Calculated properties

Compound & Symmetry & System & Functional & Result \\
\hline
Ga7P2As5 & I-4m2 & Bi substituting for As (site 3 of 3), 1 in 10 & HISS & theoretical widest gap near the Fermi level 1.661 eV; theoretical gap between filled and empty levels 1.661 eV \\
V7Rh & No. 229 & Pt substituting for Rh, 1 in every 4 substituted & HSE & substitution energy -0.42 eV \\